Calculated properties

formula, space group, system, theory, remark, result
Hf2CS MAX phase, P63/mmc, -, DFT (r2SCAN), -, shear modulus 132 GPa; Young's modulus 320 GPa
Bi₄ClI₃O₄, Amm2, -, r2SCAN+rVV10, -, net moment 0.0 μB per atom
AuCu₂TaTe₄, P4̄2m, -, an optimally tuned hybrid (PBE-based), -, tuned share of exact exchange at short range 25.2 %; spread of the Wannier function that it's tuned on 3.22 Å²
B₃InO₆, R3̄, -, DFT (r2SCAN), -, net moment 0.0 μB per atom
BeCN₂ (100) surface, Cmc2₁, -, DFT (r2SCAN), -, surface energy 0.5 J/m²
Cs₂STe₂, Pnma, -, HSEsol, -, energy of formation -0.9 eV per atom
ordered Mg₀.₂Zn₀.₈O, I4/m, -, DFT (r2SCAN), -, energy of formation -1.8 eV per atom
neodymium nitride (NdN), R3m, (011̄2) face, r2SCAN+rVV10, may be polar, surface energy 1.1 J/m²
Ni2Be2Si, P3m1, "(01-11) surface, no spin", DFT (r2SCAN), -, surface energy 2.1 J/m²
Ba₄O₁₆P₄Zr, R3̄m, -, DFT (r2SCAN), -, shear modulus 38 GPa; Young's modulus 99 GPa
Ir2Si3S3, R-3, "temperature: 900, bands: hse06, carriers: holes, doping: 19", "strained cells' levels (r2SCAN, without spin-orbit coupling)", -, holes' deformation potential 2.8 eV
zinc silicate-II, -, -, DFT (r2SCAN), -, shear modulus 47 GPa; Young's modulus 127 GPa